Calculated properties

Calculations on Hf2FeP (P21/m, #11) with r²SCAN + SOC yield an orbital contribution to the Fe magnetic moment with spins oriented along [1 0 −0.42] of 0.068 μ_B and an orbital moment μL of Fe for b-axis magnetisation of 0.069 μ_B.
Calculations on Li5VCl8 (Cmmm) with r²SCAN + SOC yield an orbital magnetic moment of vanadium with spins along c of -0.035 μ_B and a vanadium orbital moment m_orb for S ∥ a of -0.035 μ_B.
Calculations on Fe4Rh4Pt5 (I4/m, #87) with r²SCAN + SOC yield an orbital magnetic moment of iron with spins along c of 0.073 μ_B, an orbital magnetic moment of rhodium with spins along c of 0.045 μ_B, an iron orbital moment m_orb for S ∥ a of 0.068 μ_B and a rhodium orbital moment m_orb for S ∥ a of 0.042 μ_B.
With r²SCAN + SOC, we obtain for CrTa2F12 (P-1, #2) an orbital contribution to the Cr magnetic moment with spins oriented along [1 0.07 −0.64] of -0.011 μ_B.